| Compound | System | Method | Remark | Result |
|---|---|---|---|---|
| bare NiSi(010), in the setting Pnma, whose b is the shortest axis | Cl atom (bonded to Si; one of 5 alike) of intact adsorbed Si2Cl6, coverage 0.89 per nm² | PBEsol ΔSCF on r²SCAN+rVV10 geometries | its lab check passed, but had no case like this; the thin slab distorts; the surface is metastable, as it has a lower form; at best metastable, as a reacted form is lower; a charge-transfer final state, so the main line may lie higher | Cl 2p3/2 core-electron binding energy (CEBE) from EF on a scale anchored to one measured line 200.57 eV |
| bare Cu(111) | Cl atom (bonded to 3 Cu of the surface; one of 3 alike) of reacted PCl3 (split into P (on Cu) and 3 × Cl (on Cu)), coverage 1.14 per nm² | RPBE ΔSCF on r²SCAN+rVV10 geometries | its lab check passed, but had no case like this; other products may be lower | Cl 2p3/2 core-electron binding energy (CEBE) from EF on a scale anchored to one measured line 198.31 eV |
| Ru(0001) (clean surface) | Cl atom (bonded to 3 Ru of the surface; one of 3 alike) of reacted PCl3 (split into P (on Ru) and 3 × Cl (on Ru)), surface coverage 0.99 nm⁻² | r²SCAN ΔSCF on r²SCAN+rVV10 geometries | its lab check passed, but had no case like this; other products may be lower | Cl 2p3/2 core-electron binding energy (CEBE) from EF on a scale anchored to one measured line 198.80 eV |
| a-Al2O3 (7.2 OH/nm²) | Cl atom (bonded to Ti; one of 4 alike) of intact adsorbed TiCl4, surface coverage 0.90 nm⁻² | PBEsol ΔSCF on r²SCAN+rVV10 geometries | its lab check passed, but had no case like this; one small patch, and a learned potential made the glass; the surface is metastable, as it has a lower form | Cl 2p3/2 core-electron binding energy (CEBE) from the adsorbate-free substrate's vacuum level on a scale anchored to one measured line 203.61 eV |
| bare non-crystalline InGaZnO4 | Cl atom (bonded to Ga of the surface) of reacted Si2Cl6 (split into Cl5Si2 (on O and Zn) and Cl (on Ga)), surface coverage 0.86 nm⁻² | HSE06 ΔSCF on r²SCAN+rVV10 geometries | its lab check passed, but had no case like this; one small patch, and a learned potential made the glass; other products may be lower | Cl 2p3/2 core-electron binding energy (CEBE) from the adsorbate-free substrate's vacuum level on a scale anchored to one measured line 204.72 eV |
| Si(100)-(2×1), with one H on each dimer atom | Cl atom (in Cl5Si2; bonded to Si; one of 5 alike) of the adsorbed product of the step Si-H* + Si2Cl6 → Si-Si(SiCl3)Cl2* + HCl (SiCl3 = trichlorosilyl), coverage 0.85 per nm² | PBEsol ΔSCF on r²SCAN+rVV10 geometries | its lab check passed, but had no case like this; the product may have lower forms | Cl 2p3/2 core-electron binding energy (CEBE) from the adsorbate-free substrate's vacuum level on a scale anchored to one measured line 204.82 eV |
| bare W(110) | Cl atom (bonded to 3 W of the surface) of reacted SiMe3Cl (split into C3H9Si (on W) and Cl (on W)), coverage 0.88 per nm² | PBEsol ΔSCF on r²SCAN+rVV10 geometries | its lab check passed, but had no case like this; other products may be lower | Cl 2p3/2 core-electron binding energy (CEBE) from EF on a scale anchored to one measured line 199.70 eV |
| Al(111) (clean surface) | Cl atom (in Cl3Si; bonded to Si, and to Al of the surface) of reacted SiCl4 (split into Cl3Si (on Al) and Cl (on Al)), surface coverage 0.91 nm⁻² | r²SCAN ΔSCF on r²SCAN+rVV10 geometries | its lab check passed, but had no case like this; other products may be lower | Cl 2p3/2 core-electron binding energy (CEBE) from EF on a scale anchored to one measured line 199.41 eV |
| β-Si3N4 (0001) surface without adsorbates | Cl atom (bonded to Si of the surface; Cl-surface Si 2.02 Å; one of 3 alike) of the adsorbed product of the step HfCl3* → HfCl2* + Cl* (earlier: HfCl4 dissociates at its bond to Cl), surface coverage 0.67 nm⁻² | r²SCAN ΔSCF on r²SCAN+rVV10 geometries | its lab check passed, but had no case like this; the surface is metastable, as it has a lower form; the product may have lower forms | Cl 2p3/2 core-electron binding energy (CEBE) from the adsorbate-free substrate's vacuum level on a scale anchored to one measured line 204.54 eV |
| hydroxyl-covered MgO(111) bearing 13.1 bridge-bonded OH per nm² | Cl atom (no bond to the surface; accepting 3 H bonds from O) of reacted HCl (split into Cl (with no bond to the surface) and H (on O)), surface coverage 1.09 nm⁻² | PBEsol ΔSCF on r²SCAN+rVV10 geometries | its lab check passed, but had no case like this; other products may be lower | Cl 2p3/2 core-electron binding energy (CEBE) from the adsorbate-free substrate's vacuum level on a scale anchored to one measured line 200.57 eV |
| Mo(110) (clean surface) | Cl atom (bonded to Si, and to Mo of the surface; one of 3 alike) of intact adsorbed SiHCl3, surface coverage 0.89 nm⁻² | PBEsol ΔSCF on r²SCAN+rVV10 geometries | its lab check passed, but had no case like this; at best metastable, as a reacted form is lower | Cl 2p3/2 core-electron binding energy (CEBE) from EF on a scale anchored to one measured line 200.78 eV |
| hydroxylated monoclinic HfO2(-111), with 2.3 terminal OH and 2.3 bridging OH per nm² | Cl atom (bonded to Cl; accepting an H bond from O) of intact adsorbed Cl2, coverage 0.76 per nm² | r²SCAN ΔSCF on r²SCAN+rVV10 geometries | its lab check passed, but had no case like this; less sure, as electrons probably drifted into a level that the hole pulls down | Cl 2p3/2 core-electron binding energy (CEBE) from the adsorbate-free substrate's vacuum level on a scale anchored to one measured line 204.58 eV |
| α-quartz SiO2(0001) with 9.7 geminal silanols per nm² | Cl atom (bonded to Al; one of 3 alike) of intact adsorbed AlCl3, coverage 0.70 per nm² | r²SCAN ΔSCF on r²SCAN+rVV10 geometries | its lab check passed, but had no case like this | Cl 2p3/2 core-electron binding energy (CEBE) from the adsorbate-free substrate's vacuum level on a scale anchored to one measured line 204.76 eV |
| Ir(111) (clean surface) | Cl atom (in Cl2Si; bonded to Si) of reacted Si2Cl6 (split into Cl2Si (on Ir), Cl3Si (on Ir) and Cl (on Ir)), surface coverage 0.98 nm⁻² | PBEsol ΔSCF on r²SCAN+rVV10 geometries | its lab check passed, but had no case like this; other products may be lower | Cl 2p3/2 core-electron binding energy (CEBE) from EF on a scale anchored to one measured line 198.85 eV |
| clean hexagonal La2O3(0001) | Cl atom (in Cl3Hf; bonded to Hf, and to La of the surface) of the adsorbed product of the step HfCl4 → HfCl3* + Cl*, surface coverage 0.83 nm⁻² | PBEsol ΔSCF on r²SCAN+rVV10 geometries | its lab check passed, but had no case like this; the product may have lower forms; a little less sure, as it converged slowly | Cl 2p3/2 core-electron binding energy (CEBE) from the adsorbate-free substrate's vacuum level on a scale anchored to one measured line 203.39 eV |
| pristine RuAl(110) | Cl atom (bonded to Al and 2 Ru of the surface) of reacted SiCl2 (split into ClSi (on Al and Ru) and Cl (on Al and Ru)), surface coverage 1.00 nm⁻² | RPBE ΔSCF on r²SCAN+rVV10 geometries | its lab check passed, but had no case like this; other products may be lower | Cl 2p3/2 core-electron binding energy (CEBE) from EF on a scale anchored to one measured line 198.88 eV |
| bare Rh(111) | Cl atom (bonded to Mo, and to Rh of the surface) of intact adsorbed MoO2Cl2, coverage 1.01 per nm² | PBEsol ΔSCF on r²SCAN+rVV10 geometries | its lab check passed, but had no case like this; at best metastable, as a reacted form is lower | Cl 2p3/2 core-electron binding energy (CEBE) from EF on a scale anchored to one measured line 198.64 eV |